DFT results

formula & symmetry & functional & theoretical least direct gap with spin-orbit coupling [eV] \\
\hline
tetragonal In$_2$TeO$_6$ & No. 136 & r2SCAN meta-GGA & 1.36 \\
hexagonal PbCs$_6$Se$_4$ & No. 186 & r2SCAN+rVV10 & 1.79 \\
TlSbO2 & C2/c & r2SCAN+rVV10 & 2.31 \\
monoclinic Bi$_2$AcCs$_3$Se$_6$ & No. 12 & r2SCAN+rVV10 & 1.79 \\
GeTeCl2 & Pnna & r2SCAN+rVV10 & 1.33 \\
trigonal Pt$_3$P$_2$S$_8$ & No. 164 & r2SCAN+rVV10 & 1.74 \\
orthorhombic Tl$_2$GeTe$_3$ & No. 62 & r2SCAN+rVV10 & 0.57 \\
triclinic C$_5$H$_{11}$IN$_2$OS & No. 2 & r2SCAN+rVV10 & 3.70 \\
tetragonal UOBr$_4$ & No. 87 & r2SCAN+rVV10 & 1.06 \\
KTlF3 & P-1 & r2SCAN meta-GGA & 3.39 \\
monoclinic UTl$_2$O$_2$Cl$_4$ & No. 12 & r2SCAN+rVV10 & 1.96 \\
tetragonal Ta$_2$CaO$_6$ & No. 136 & r2SCAN meta-GGA & 3.14 \\